Calculated properties

| Crystal | Symmetry | System | Theory | Remark | Result |
|---|---|---|---|---|---|
| CaCd2 | P63/mmc | r2SCAN structure | HSE06 + Boltzmann transport with a constant relaxation time | the same calculation in r2SCAN missed its lab check on Hall coefficients for a constant mean free path | ordinary Hall effect (OHE) coefficient in a weak a-axis magnetic field at 295 K (negative for electrons) 10.2 ×10⁻¹⁰ m³/C; initial slope dρ_H/dB of the ordinary Hall resistivity at 295 K for B ∥ c (negative if electron-like) 3.09 ×10⁻¹⁰ m³/C; 295 K ordinary Hall coeff. (low field, avg. over directions, − for electrons, + for holes) 7.80 ×10⁻¹⁰ m³/C |
| cleavage of the SiHF2–I bond in gas-phase SiHF2I | - | - | CCSD(T)//ωB97X-D3(BJ) | not checked against measurements | BDE(0 K) 3.32 eV |
| polar orthorhombic (Pca21) HfO2 with Ti on 12.5% of the cation sites | - | (111) film at +2% biaxial strain, one quasi-random Hf28Ti4O64 cell, single domain, axis 1 the long one and 3 along the polarization as counted from fluorite | r2SCAN+rVV10 | not checked against measurements | clamped-film piezoelectric coefficient d33,f along the film normal -4.30 pm/V |
| the reaction N2* → 2 N* on Mo(111) | - | - | RPBE//rev-vdW-DF2 | not checked against measurements | reaction energy with each species adsorbed separately -1.71 eV |
| NiAs-type scandium monotelluride | - | r²SCAN geometry | r2SCAN + SOC + Boltzmann transport with a constant mean free path | the same calculation in r2SCAN missed its lab check; without dispersion, so weakly bound layers or chains may lie too far apart; so anisotropic that a polycrystal's value can lie far from the mean | apparent carrier density 1/(e·abs(⟨RH⟩)) at 295 K 3.40 ×10²² cm⁻³; ratio of Hall mobility to mean free path (in nm) at 295 K 0.920 cm² V⁻¹ s⁻¹ |
| amorphous mixed oxide of indium, gallium and zinc in the atomic proportions 10:1:1 | - | O atom (of a hydroxyl; neighbours In at 2.13 Å (which has 6 O), In at 2.25 Å (6 O), In at 2.34 Å (6 O); H at 1.008 Å; 1.01 Å from the defect) at interstitial H (charge +1; as a hydroxyl; nearest metals Zn at 2.2 Å, In at 2.6 Å, In at 2.7 Å, In at 2.8 Å and In at 2.9 Å) | r2SCAN with half a core hole | such values missed their lab check; a learned potential made the glass | shift in the O K-edge absorption threshold with respect to the same atom without the defect 1.93 eV; O K-edge absorption centroid shift relative to the same atom without the defect 1.69 eV |
| monoclinic (P21/c) ZrO2 with Al on 6.25% of the cation sites, Ga on 6.25% of the cation sites and compensating vacancies on 3.12% of the O sites | - | stress-free, one quasi-random Zr28Al2Ga2O62 cell | r2SCAN+rVV10 | - | effective coordination number of aluminum 5.1; mean interatomic distance from Al to its bonded neighbors 1.907 angstrom; effective coordination number of zirconium 6.5; mean interatomic distance from Zr to its bonded neighbors 2.128 angstrom; effective coordination number of gallium 4.9; mean interatomic distance from Ga to its bonded neighbors 1.949 angstrom |
| two-atom system of uncharged P and Cu in free space | - | lowest electronic state located, positive if the negative end points away from Cu | scalar-relativistic r2SCAN | - | μ at 0.5 Å separation 1.09 D; μ at 0.6 Å separation 2.26 D; μ at 0.7 Å separation 4.07 D; μ at 0.8 Å separation 0.59 D; μ at 0.9 Å separation 0.55 D; μ at 1 Å separation 0.76 D |
| free-standing HfO2(111) (cubic P-43m parent phase, thickness of 5 cation layers) | - | 4 H2O adsorbed on each surface per 44 Å² cell | r2SCAN on r2SCAN+rVV10 geometries | not checked against measurements; the film left that phase as it relaxed, and what it became depends on the search; some molecules are loosely bound and turn easily; sensitive to the arrangement of H | absolute vacuum-level difference between the two surfaces 0.58 eV |
| all-amorphous HfO2-on-In3GaZn2O8 stack | - | mean line of the regular In atoms inside the amorphous In3GaZn2O8 in a stack | PBEsol ΔSCF on HSE06 geometries | one small model of the interface | In 3d BE shift with respect to InCl3 vapour (energy zero: a-In3GaZn2O8 valence band maximum for the solid, vacuum level for the vapour) -9.99 eV |
| bare Cu(111) | - | N atom (bonded to C) of intact adsorbed CN, coverage 1.14 per nm² | RPBE ΔSCF on r2SCAN+rVV10 geometries | not checked against measurements | EB(N 1s) + Φ(adsorbate-free surface) − EB(N 1s of N bonded to 3 H in gas-phase NH3) -4.47 eV |
| wurtzite Ga0.75Sc0.25N with 12.5% B on the cation sublattice | - | zero stress, one Ga30Sc12B6N48 SQS supercell, best unconstrained minimum-energy path found for switching 48 f.u. | HSE06 on r2SCAN+rVV10 geometries | - | theoretical energy band gap (at the transition state) 2.95 eV |
| aluminium (Al) | Fm-3m | Cu-O pair (Cu on Al's site and interstitial O), 4.43 Å pair in a 108-site cell, 1 host atom common to both first shells, O–Al coordination number 4 | r²SCAN | not checked against measurements; may not be converged with the k-mesh | pair binding energy (positive when binding is favorable) 0.013 eV |
| the reaction cyclo[C(CH(CH)(CH2))CCHC(CH3)(O)CCH]* → CH3C(O)CCHC(CCH)CH(CH)CH2* on Ru(10-15) | - | - | rev-vdW-DF2 | not checked against measurements | reaction energy with each species adsorbed separately -0.44 eV |
| Nb2B3 | Cmcm | - | HSE | not checked against measurements | AFS (sum of spin-up and spin-down) 27.9 Å⁻²; vF (Fermi-surface average) 7.88 ×10⁵ m/s; density of states at the Fermi level 0.240 states/(eV atom) |
| V_O + N near the interface of a-Al2O3 on a-InGaZnO4 | - | depth in a-InGaZnO4 = 1.6 Å, relative to interface 2 | HISS | one site in one model; a metastable level in HSE06; the same calculation in HSE06 missed its lab check | thermodynamic charge-state transition energy (+1/0) measured from the valence band top of amorphous InGaZnO4 1.94 eV; thermodynamic charge-state transition energy (0/-1) measured from the valence band top of amorphous InGaZnO4 2.28 eV |
| alpha-quartz silicon(IV) oxide | P3221 | chromium substitutional on silicon, charge 0, spin 1, about C2 symmetry, nucleus: Si with 4 O at 1.61 to 1.62 Å, 3.13 Å from the atom with the most spin, mean of 2 alike, the lower in isotropic coupling's size of 2 such | DD-PBE0 on HSE06 geometries | the isotropic part lacks core polarization | ²⁹Si isotropic hyperfine coupling constant -3.31 MHz; anisotropic part b of the silicon-29 hyperfine interaction (where A∥ = a + 2b) -0.78 MHz |
| SiH3CH3* dissociation into SiH2CH3* + H* on ScSi(010) (Sc/Si termination, c < a < b setting) | - | - | harmonic transition-state theory on rev-vdW-DF2 | this method missed its lab check on barriers | base-10 logarithm of the forward reaction rate constant in s⁻¹ at 200 °C 11.5; base-10 logarithm of the forward reaction rate constant in s⁻¹ at 300 °C 11.8; base-10 logarithm of the forward reaction rate constant in s⁻¹ at 400 °C 11.9; log10 of the reactive sticking coefficient at 300 °C 0.0 |
| formation of the AlI2⁺/F⁻ ion pair in electron collisions with free AlFI2 molecules | - | - | B2GP-PLYP-D3(BJ)//ωB97X-D3(BJ) | not checked against measurements | 0 K thermochemical limit for the reaction 10.15 eV |
| hafnium(IV) silicate (HfSiO4) | I41/amd | oxygen vacancy adjacent to an oxygen vacancy, charge -1, spin 1/2, about C1 symmetry, nucleus: O with 1 Si at 1.70 Å and 2 Hf at 2.09 to 2.22 Å, 4.15 Å from the atom with the most spin | DD-PBE0 on HSE06 geometries | this charge is never the stable one | a_iso(¹⁷O) -16.7 MHz; axial component of the ¹⁷O hyperfine tensor, (A∥ − A_iso)/2 -1.46 MHz; CQ(¹⁷O) -3.02 MHz; integrated spin magnetization in the atom's Voronoi volume 0.012 electrons |
| single Ir atom on suspended single-layer 1T-TiS2 with one V_S in the top face | - | adsorption geometry, approach from the underside | r2SCAN+rVV10 | this method missed its lab check | h above the central plane of the sheet -1.42 angstrom |
| gas-phase reaction MoCl5 + C6H5OH → Mo(OC6H5)Cl4 + HCl | - | second reactant: a molecular model of a phenolic hydroxyl; surface modeled: an oxidised carbon mask, or a resist | ωB97M-V//ωB97X-D3(BJ) | not checked against measurements | doublet TS enthalpy relative to isolated reactants (T = 298 K) 10.8 kJ mol⁻¹ |
| Si0.5Ge0.5(100)-(2×1), with one H on each dimer atom | - | etch step (*Ge)2(*SiH)GeH + O(g) → (*Ge)2(*SiH)Ge• + OH(g) (O• taking H), 1.22 nm² cell | RPBE//r2SCAN+rVV10 | not checked against measurements; a structure isn't fully relaxed; one random arrangement of the alloy; other bonds change too | energy of the adsorbed products relative to the separated reactants -3.67 eV; desorption energy E_des of the volatile product 2.06 eV |
| adlayer of atomic Si on Si/Ti-terminated C54-TiSi2(131) (axes a < b < c) | - | simulation cell of 1.11 nm² in the surface plane | RPBE//rev-vdW-DF2 | not checked against measurements; lies above a mixture of thinner and denser layers in rev-vdW-DF2 | average formation energy per adsorbed species at 3.6 per square nanometre, relative to SiH4 and H2 in the gas phase -0.35 eV; average formation energy per adsorbed species at 5.4 per square nanometre, relative to SiH4 and H2 in the gas phase -0.20 eV |
| solid phase of HfCl4 | - | chain compound of P2/c symmetry, 2 formula units per primitive unit cell | rev-vdW-DF2 | - | density ρ 3.934 g/cc; unit-cell length along the unique axis 7.348 angstrom; lowest zone-centre optical phonon wavenumber 41 cm⁻¹ |
| amorphous In-Ga-Zn oxide (In:Ga:Zn = 1:1:2) | - | O atom (bonded to 2 In and 2 Zn; 2.80 Å from the defect) at an O vacancy (charge +2; the missing O was bonded to 1 In, 1 Ga and 2 Zn; nearest metals Zn at 2.4 Å, Zn at 2.4 Å, Ga at 2.6 Å, Zn at 3.3 Å and Ga at 3.4 Å) | r²SCAN | such values missed their lab check; a learned potential made the glass; includes a lasting rearrangement of the glass; the sign means little, as η is near 1 | nuclear quadrupole coupling constant C_Q of ¹⁷O -1.30 MHz; asymmetry parameter η of the electric field gradient tensor 0.90 |
| Cl substituting for Ni at the Σ5 (310)[001] symmetric tilt grain boundary in fluorite NiSi2 | - | substituting for Ni on the boundary plane, one solute atom per 0.92 nm² | r²SCAN | not checked against measurements; the solute relaxes over 1 Å off that site | segregation energy relative to a substitutional site in bulk NiSi2 (negative = favorable segregation) -2.99 eV |
| carbon (C) | Fd-3m | silicon at a substitutional site adjacent to nitrogen at a substitutional site, charge -1, atom: N with 2 C at 1.38 Å and 1 Si at 1.62 Å, part of the defect | HSE06 ΔSCF on r2SCAN geometries | such values missed their lab check | N 1s BE shift referenced to the nitrogen-on-carbon defect with charge +1 -6.82 eV |
| greenockite (cadmium monosulfide) | - | phosphorus substitutional on cadmium, μ_P = 0 eV and μ_Cd = 0 eV, referenced to the elements | r2SCAN+rVV10 with HSE06 band edges | not checked against measurements | formation energy in the +2 charge state with the Fermi level at the valence band maximum 1.13 eV; formation energy in the +1 charge state with the Fermi level at the valence band maximum 1.81 eV; defect formation energy E^f for a mid-gap Fermi level 2.93 eV |
| low-density amorphous InGaZnO4 (5.24 g/cm³) | - | In atom (bonded to 5 O; 2.56 Å from the defect) at an O vacancy holding one H (charge -1; as H on metal; the missing O was bonded to 2 In and 1 Ga; nearest metals In at 1.6 Å, In at 2.0 Å, In at 2.9 Å, In at 3.5 Å and Ga at 3.5 Å) | HSE06 on r2SCAN geometries | such values missed their lab check, which had only other elements; a learned potential made the glass; metals trap two of the electrons, and in HSE06 such forms are almost never as stable as charge +1 | ¹¹⁵In quadrupolar coupling constant C_Q 357 MHz |
| two-atom system of uncharged Cs and W in free space | - | pair energy minus the sum of the isolated-atom energies, lowest state found | scalar-relativistic MP2 | not checked against measurements | interaction potential at an internuclear distance of 0.4 Å 8621.3 eV; interaction potential at an internuclear distance of 0.8 Å 810.6 eV; interaction potential at an internuclear distance of 0.9 Å 505.0 eV; interaction potential at an internuclear distance of 1 Å 324.0 eV; interaction potential at an internuclear distance of 1.1 Å 211.2 eV |
| zinc-blende carborundum | - | aluminum substitutional on carbon, q = +3, spin moment 2 μB, Al relaxed off-site into an interstitial-vacancy-like configuration, defect density 1e20 cm⁻³, T = 300 K, RTA without phonon-carrier scattering | HSE06 (partly with r2SCAN force constants) + T-matrix and Boltzmann transport | the same calculation in r2SCAN missed its lab check on dopants that give free carriers; the defect's scattering is probably a little low; leaves out scattering by the defect's spin or reorientation; may not be converged in the phonon mesh; from a small supercell, whose images affect the defect strongly | phonon frequency f_50 at 50% of the accumulated κph 1.9 THz; phonon mean free path at 50% cumulative thermal conductivity 3500 nm |